- (110)-oriented Nb3Rh surface (space group Fm-3m), 6.8 Å thick layer: r²SCAN workfunction 4.5 eV
- (11-20)-oriented TaVMoC2 surface (space group R3m), 6.0 Å thick layer: HISS+SOC workfunction 3.9 eV
- Ti5PdSb2 (space group I4/mcm), (101) surface, 11.5 Å film: r²SCAN workfunction 3.9 eV
- (110)-oriented Ba4MgIn surface (space group P4/mmm), 9.0 Å thick layer: EV93 workfunction 2.3 eV
- MoNi2 (space group P6/mmm), (11-20) surface, 10.1 Å film: GAM workfunction 4.6 eV
- (10-10)-oriented dinickel silicide surface (space group P-62m), 16.6 Å thick layer: r²SCAN workfunction 5.0 eV [experiment: Ni2Si (Pnma): work function = 4.94 eV]
- IrRh2In3, (010) film, about 13 Å thick ({110} on the underlying cubic axes), with Tl for the outermost In: HSE06 workfunction 4.5 eV
- HfTaSe (space group P4/nmm), two-dimensional crystal, layer count 2: rev-vdW-DF2 workfunction 4.2 eV
- BaPdGa, (110)-oriented film, thickness ≈ 10 Å, indices referred to the ordered cell: r²SCAN workfunction 2.2 eV
- (100)-oriented CaAuZn3 surface (space group I4mm), 4.1 Å thick layer: EV93 workfunction 3.0 eV
- (010)-oriented Sc5Bi surface (space group Cmmm), 7.0 Å thick layer: GGA-PBEsol workfunction 3.5 eV
- (110)-oriented Hf4RuZn3 surface (space group P4/mmm), 9.2 Å thick layer: GGA-PBEsol workfunction 4.3 eV
- UPtAl (space group P-62m), (10-10) surface, 11.9 Å film: LDA workfunction 3.4 eV
- (110)-oriented RuNi3Al4 surface (space group P4/mmm), 8.3 Å thick layer: N12 workfunction 4.6 eV
- (110)-oriented MgCo5Ga4 surface (space group P4/mmm), 8.1 Å thick layer: GGA-PBEsol workfunction 4.7 eV
- (010)-oriented Ti3MoIr2 surface (space group Cmmm), 13.1 Å thick layer: GGA-PBEsol workfunction 4.5 eV
- (001)-oriented PtAu4Ag4 surface (space group I4/mmm), 8.2 Å thick layer: HSEsol workfunction 4.7 eV
- CaPd2PAs (space group I4mm), (100) surface, 4.2 Å film: GGA-PBEsol workfunction 4.0 eV
- (010)-oriented ZrPdSn surface (space group Pnma), 9.0 Å thick layer: GGA-PBEsol workfunction 4.4 eV
- (0001)-oriented Ir2In3 surface (space group P-3m1), 5.5 Å thick layer: HSE06 (remark: doubtful) workfunction 4.6 eV
- (001)-oriented Nb6Mo5Ge surface (space group Immm), 6.8 Å thick layer: HSE03 workfunction 4.9 eV
- La3Pd (space group Pnma), (100) surface, 10.8 Å film: HISS workfunction 2.9 eV
- Co2NiAg (space group P4mm), (110) surface, 3.7 Å film: GAM workfunction 4.4 eV
- Co2ZnAl3 (space group P4/mmm), (101) surface, 8.2 Å film: HSE06 (remark: doubtful) workfunction 4.1 eV
- (110)-oriented Ag3Cu7 surface (space group P4mm), 5.8 Å thick layer: r2SCAN+SOC workfunction 4.5 eV
- (11-20)-oriented HgAs2 surface (space group P-3m1), 11.1 Å thick layer: r²SCAN workfunction 4.3 eV
- (110)-oriented VCo3Ga2 surface (space group P4/mmm), 11.4 Å thick layer: HSE06 workfunction 4.7 eV
- (100)-oriented ScNb2Si2 surface (space group P4/mbm), 13.7 Å thick layer: HSE06 workfunction 3.8 eV
- (10-10)-oriented Y3AsS2 surface (space group P-3m1), 10.2 Å thick layer: GGA-PBEsol workfunction 3.4 eV
- La3Pd2CuAl3 (space group P-62m), (10-10) surface, 12.5 Å film: GGA-PBEsol workfunction 2.6 eV
- (10-10)-oriented Y3PtZn2 surface (space group P-3m1), 8.5 Å thick layer: HSE06 workfunction 3.4 eV
- CdSn4Se5, (001) film, about 15 Å thick ({100} on the underlying cubic axes), with S for the outermost Se: HSE06 (remark: doubtful) workfunction 4.1 eV